Computed values

Zr4AuAg(110) in P4/mmm, d_slab = 6.9 Å | PBEsol | surface energy per unit area: 1.87 J m⁻²